According to r²SCAN, PrMo$_{6}$Se$_{8}$ (R$\bar{3}$) has a bulk modulus K of 76 GPa.

At the r²SCAN level, La$_{4}$Rh$_{7}$Sb$_{6}$ (Im$\bar{3}$m) shows a bulk modulus K of 113 GPa.

At the r²SCAN level, pyrochlore Pt$_{2}$In$_{2}$O$_{7}$ shows a bulk modulus K of 222 GPa.

According to r²SCAN, HfGe (Fm$\bar{3}$m) has a bulk modulus K of 122 GPa.

According to r²SCAN+rVV10, Ti2TeSe3 (Pm) has a bulk modulus K of 33 GPa.

At the r²SCAN level, LaSeS (P4/nmm) shows a bulk modulus K of 78 GPa.

According to r²SCAN, Ca$_{2}$Rh$_{3}$Ga (R$\bar{3}$m) has a bulk modulus K of 119 GPa.

According to r²SCAN, Ca2YZn6 (P6/mmm) has a bulk modulus K of 54 GPa.